Simulation summary

RPBE on r2SCAN geometries run on NbB2 (P6/mmm, no. 191), diffusion of interstitial Cr (remark: not checked against measurements) finished: activation energy for migration within the (001) plane = 1.52 eV, migration energy for three-dimensional diffusion = 2.36 eV, transition-state solution energy of Cr, highest saddle, vs. elemental bulk Cr = 8.36 eV, ΔE (true interstitial − most stable form, on a host atom's site) = 1.46 eV, activation energy for migration as a true interstitial, with no stop on a host atom's site = 0.06 eV
RPBE-D3//r2SCAN+rVV10 run on SiMe3Cl adsorbed on GaN(0001), with three F for every four top Ga atoms, coverage 0.95 per nm², intact (remark: not checked against measurements; the slab has an unscreened polarization field; at best metastable, as a reacted form is lower in r2SCAN+rVV10; a bond of the surface opens) finished: E_ads (negative for stable adsorption) = -1.24 eV
LAK with a full core hole on r2SCAN geometries run on amorphous InGaZnO4 quenched at 270 K/ps, O atom (neighbours Ga at 1.86 Å (which has 4 O), Zn at 2.05 Å (5 O), Ga at 2.06 Å (3 O), In at 2.36 Å (5 O); 2.63 Å from the defect) at an O vacancy (charge 0; the missing O was bonded to 2 In, 1 Ga and 1 Zn; nearest metals Ga at 1.5 Å, Zn at 2.2 Å, In at 2.3 Å, In at 2.8 Å and Ga at 3.3 Å), 1 eV broadening, energy scale calibrated to ZnO's measured peak (remark: not checked against measurements; a learned potential made the glass) finished: X-ray absorption cross-section σ at O K-edge peak 1 of 2 = 0.99 Mb, cross section at the 2nd of 2 maxima in the O K-edge NEXAFS = 0.65 Mb
rev-vdW-DF2 on r2SCAN+rVV10 geometries run on one F atom on free-standing monolayer 1H-WS2 with a double S vacancy spanning both faces at minimum separation (remark: r2SCAN+rVV10 missed the one such barrier measured; bonds of the sheet break open; partly strain, at r2SCAN+rVV10's lattice constant) finished: saddle-point energy for passage through the sheet relative to the isolated atom = -0.93 eV, through-sheet TS energy relative to ½ F2 = 0.24 eV, energy at the highest point of the path through the sheet, relative to an adatom on the pristine sheet = 0.74 eV
PBEsol run on Q³ α-cristobalite SiO2(101) surface (4.9 SiOH nm⁻²), band of the rock of CH3 bonded to Si (mixed with the antisymmetric Si-C stretch of CH3 bonded to Si; motion of the slab's own bonds; the 3rd highest in wavenumber of 3 such; 2 modes per cell) at the reacting site before the step O-SiMe3* + SiH2Cl2 → O-SiH2Cl* + SiMe3Cl (earlier: SiMe3(NMe2) binds at O-H and loses NMe2 as HNMe2), 1.6 nm² cell (remark: not checked against measurements; less sure, as it couples to atoms that were held) finished: out-of-plane IR intensity per cell = 0.1 km/mol
LAK on r2SCAN geometries run on AlN:O (P63mc, [O] = 1.3×10²¹ cm⁻³, 2.78% of N sites), periodic array of neutral dopants, at the undoped r2SCAN lattice, no spin-orbit coupling (remark: the same calculation in HSE06 missed its lab check) finished: calculated ΔEg (undoped host, same electron density, jellium background) = -0.042 eV
detailed balance with unit sticking on RPBE//rev-vdW-DF2 run on Al(C2H5)Cl2 adsorbed on Al-terminated NiAl(100) (remark: the same calculation in rev-vdW-DF2 missed its lab check on binding energies) finished: log10 of the desorption rate constant in s⁻¹ at 200 °C = 0.3, log10 of the desorption rate constant in s⁻¹ at 300 °C = 3.2, log10 of the desorption rate constant in s⁻¹ at 400 °C = 5.3
r2SCAN run on AlSc (Pm-3m, no. 221), vacancy-mediated Co diffusion, on Sc's site, paired with a vacancy of Sc finished: QTAIM (Bader) net atomic charge of Co at the saddle point = -1.62 e, Co magnetic moment at the saddle point = 1.47 μ_B, relaxation volume ΔV_rel at the transition state = -16.0 Å^3, shortest Co–Al separation in the transition-state geometry = 2.41 angstrom, shortest Co–Sc separation in the transition-state geometry = 2.89 angstrom
HISS run on 4H-SiC (P63mc, no. 186), pair made of Al replacing Si and Ge replacing Si, on the hexagonal site of Si and the hexagonal site of Si, net spin 1 μB at charge 0 and 0 μB at charge -1 (remark: the pair isn't bound at some charges; such values missed their lab check) finished: effective vibrational quantum ħΩ at charge 0 along the generalized coordinate Q between charge states 0 and -1 = 56 meV, Franck–Condon energy EFC in final charge state -1, from the ground-state geometry of initial charge state 0 = 0.52 eV, electron–phonon coupling strength (Huang–Rhys factor) in charge state -1, from the geometry of charge state 0 = 6.6, effective vibrational quantum ħΩ at charge -1 along the generalized coordinate Q between charge states 0 and -1 = 74 meV, emission FWHM at 0 K for electron capture in charge state 0 = 0.51 eV
DD-RSH-CAM run on Al3GaP4 (P-43m, no. 215), Zn replacing Al, an ordered alloy (remark: a further charge may be stable; this method missed its lab check) finished: upper limit of the stable charge-state range = 0.00 e, lower limit of the stable charge states = -1 e
B3LYP-D4/C-PCM with 12 explicit outer waters run on aqueous [Hf(C2H2O3)(OH)4]²⁻ ion, octahedral, singlet, ligand bound by 1 alcohol O and 1 carboxyl O; ligand, in any protonation state: glycolate finished: mean d(Hf–O_alcohol) = 2.126 angstrom, ⟨r(Hf–O_carboxyl)⟩ = 2.224 angstrom, mean Hf–OH bond distance = 2.090 angstrom, number of solute–H···OH₂ hydrogen bonds to the outer waters = 3, number of hydrogen bonds donated to the solute by outer-shell water molecules = 10
PBEsol run on wurtzite ZnO alloyed with Cd at 25% of the cation sites, (0001) film at +3% biaxial strain, one quasi-random Zn36Cd12O48 cell, uniform polarization reversal through the layered hexagonal structure (remark: not checked against measurements) finished: polarisation switching barrier = 107.2 meV per formula unit, energy difference between the reversed and initial states at fixed dopant positions = 0.6 meV per formula unit, Ps = ΔP/2 along the c axis = 66.1 μC/cm²